Calculated properties

r²SCAN ΔSCF predicts that a Zn atom (neighbours O at 1.97, 1.98 and 2.01 Å; H at 1.64 Å; nearest metal Zn at 2.93 Å; 1.64 Å from the defect) at an O vacancy holding one H (charge -1; as H on metal; the missing O was bonded to 2 In and 2 Zn; nearest metals Zn at 1.8 Å, Zn at 2.0 Å, In at 2.3 Å, In at 2.7 Å and Zn at 3.4 Å) in amorphous oxide of In and Zn in the atomic ratio 1:5 (remark: not checked against measurements; a learned potential made the glass; it may ionize in a larger cell; metals trap two of the electrons, and in HSE06 such forms are almost never as stable as charge +1; without the cell's charged background, about 0.2 eV higher per unit of positive charge) has a Zn 2p chemical shift in binding energy, referenced to the average of all Zn sites in the defect-free film of 0.07 eV. LAK ΔSCF on r²SCAN geometries gives a Zn atom (with a share of the trapped electrons; neighbours O at 1.96, 2.04 and 2.10 Å; nearest metal Ga at 2.44 Å; 3.69 Å from the defect) at interstitial H (charge -1; as a hydroxyl; nearest metals Ga at 2.4 Å, Zn at 2.5 Å, Zn at 2.5 Å, Zn at 2.7 Å and Zn at 2.7 Å) in amorphous oxide of Ga and Zn in the atomic ratio 1:2 (remark: not checked against measurements; a learned potential made the glass; metals trap two of the electrons, and in HSE06 such forms are almost never as stable as charge +1; includes a lasting rearrangement of the glass; without the cell's charged background, about 0.2 eV higher per unit of positive charge) a Zn 2p chemical shift in binding energy, referenced to the average of all Zn sites in the defect-free film of 0.20 eV. LAK ΔSCF on r²SCAN geometries predicts that a Zn atom (with a share of the trapped electrons; neighbours O at 1.94, 1.98 and 1.99 Å; nearest metal Zn at 2.39 Å; 3.46 Å from the defect) at interstitial H (charge -1; as a hydroxyl; nearest metals Zn at 2.2 Å, Zn at 2.4 Å, Ga at 2.4 Å, Zn at 2.7 Å and Zn at 2.8 Å) in amorphous mixed oxide of indium, gallium and zinc in the atomic proportions 1:3:6 (remark: not checked against measurements; a learned potential made the glass; metals trap two of the electrons, and in HSE06 such forms are almost never as stable as charge +1; includes a lasting rearrangement of the glass; without the cell's charged background, about 0.2 eV higher per unit of positive charge) has a Zn 2p chemical shift in binding energy, referenced to the average of all Zn sites in the defect-free film of -0.49 eV. r²SCAN ΔSCF gives a Zn atom (neighbours O at 1.93, 1.94 and 1.94 Å; H at 1.66 Å; nearest metal Zn at 2.80 Å; 1.66 Å from the defect) at an O vacancy with one H 2.4 Å away (charge -1; as H on metal; the missing O was bonded to 3 In and 1 Ga; the metals nearest to the vacant site are Ga at 1.4 Å, In at 1.9 Å, In at 2.1 Å, In at 2.5 Å and Ga at 3.4 Å) in InGaZnO$_4$ in the amorphous state (remark: not checked against measurements; a learned potential made the glass; it may ionize in a larger cell; metals trap two of the electrons, and in HSE06 such forms are almost never as stable as charge +1; without the cell's charged background, about 0.2 eV higher per unit of positive charge) a Zn 2p chemical shift in binding energy, referenced to the average of all Zn sites in the defect-free film of -0.10 eV.